crystal & symmetry & case & functional & remark & smallest-magnitude principal component of the carbon-13 HFC tensor [MHz] & intermediate-magnitude principal value of the ¹³C hyperfine tensor [MHz] & largest-magnitude principal value of the ¹³C hyperfine tensor [MHz] & core polarisation term of the ¹³C isotropic HFCC [MHz] \\
\hline
4H-SiC & P63mc & F on C's site next to interstitial N, 4H polytype, charge +1, spin 1/2, on the hexagonal site of C, about Cs symmetry, nucleus: C with 4 Si at 1.87 to 1.90 Å, 2.53 Å from the atom with the most spin & HSE & a lower, rearranged state exists & 22.8 & 23.0 & 51.5 & -9.76 \\